{"formula": "C18H11ClN2S", "sg": "P-1, #2", "xc": "r2SCAN+rVV10", "per-atom electron population of the occupied S(3p) states": 3.9, "centroid of the occupied S 3p PDOS (E_VBM = 0) [eV]": -2.58, "per-atom electron population of the occupied Cl(3p) states": 5.1, "centroid of the occupied Cl 3p PDOS (E_VBM = 0) [eV]": -3.26}
{"formula": "Br2Cs2I4Ta", "sg": "C2/m, #12", "xc": "r2SCAN+rVV10", "electron effective mass along [010] [mₑ]": 0.97, "electron effective mass along [100] [mₑ]": 1.3}
{"formula": "ClCu6InO8", "sg": "Fm-3m, #225", "xc": "r2SCAN", "electric field gradient (EFG) V_zz at copper nuclei [×10²¹ V/m²]": -6.32, "(V_xx − V_yy)/V_zz at the Cu site": 0.09, "size of the Cu NMR quadrupolar coupling C_Q [MHz]": 33.6, "maximum copper nuclear quadrupole resonance (NQR) frequency [MHz]": 16.8, "electric field gradient (EFG) V_zz at indium nuclei [×10²¹ V/m²]": 1.71, "(V_xx − V_yy)/V_zz at the In site": 0.28}
{"formula": "Rb3Sc3USe8", "sg": "R-3m", "xc": "r2SCAN+rVV10 shifted to the HSE06 gap", "index of refraction at 589 nm for light polarized perpendicular to the c-axis": 2.72, "index of refraction for c-polarized light (589 nm)": 2.23}
{"formula": "LiBaNpF8", "sg": "I-4", "xc": "r2SCAN", "V/N [Å³/atom]": 16}
{"formula": "C12H36Cl3CrO6S6", "sg": "R-3", "xc": "r2SCAN+rVV10", "V/N [Å³/atom]": 10}
{"formula": "BaRhIn3Sn", "sg": "Pmma", "xc": "r2SCAN", "ε_2 at 0.5 eV excluding the intraband (Drude) term": 21, "ε_2 at 0.75 eV excluding the intraband (Drude) term": 22, "ε_2 at 1 eV excluding the intraband (Drude) term": 29, "ε_2 at 1.25 eV excluding the intraband (Drude) term": 43, "ε_2 at 1.5 eV excluding the intraband (Drude) term": 34, "ε_2 at 2 eV excluding the intraband (Drude) term": 24}
{"formula": "F7V2", "sg": "C2/c, #15", "xc": "r2SCAN+U", "E_form [eV per atom]": -3.1}
{"formula": "Cs3FeS3", "sg": "Cmce, #64", "xc": "r2SCAN+rVV10", "average QTAIM charge of Cs [e]": 0.79, "average QTAIM charge of Fe [e]": 1.17, "average QTAIM charge of S [e]": -1.18}
{"formula": "Sc3C2", "sg": "R-3m", "xc": "r2SCAN+rVV10", "volume-normalized absorption cross section of a small nanosphere in water (400–700 nm) [μm²/μm³]": 14, "volume-normalized absorption cross section of a small nanosphere in water (700–1350 nm) [μm²/μm³]": 4.5}
{"formula": "AgInMgPd", "sg": "F-43m, #216", "xc": "r2SCAN", "shear modulus μ [GPa]": 32.8, "E [GPa]": 88.8, "Poisson ratio (ν)": 0.35, "crystal density [g cm⁻³]": 8.36, "bulk modulus B [GPa]": 102, "elastic anisotropy (universal index)": 3.6}
{"formula": "KO25P6Si2Ti3", "sg": "P-31c, #163", "xc": "r2SCAN+U", "E_form [eV per atom]": -2.8}